Calculated properties

formula, space group, system, theory, result
V5Si16, C2, -, r²SCAN, theoretical band gap 0.00 eV
MgAl2As2Te, Cmc2_1, -, r²SCAN, theoretical band gap 2.44 eV
MgBe3Te4, Pmc2_1, -, HSE06, theoretical smallest direct gap 2.92 eV
NaInTe2, I-42d, -, HSE06+D3, ΔE_f -0.64 eV atom⁻¹
La2Pd, C2/m, -, r²SCAN, rigidity modulus 16 GPa; modulus of elasticity 42 GPa
Ti2NbC2, C2/c, (131) surface, r²SCAN, γ_surf 2.05 J/m^2
V2SiO5, P-1, -, r2SCAN+U, volume per atom 10.4 Å3/atom
Sn2WO5, C2/m, -, PBEsol, rigidity modulus 13 GPa; modulus of elasticity 34 GPa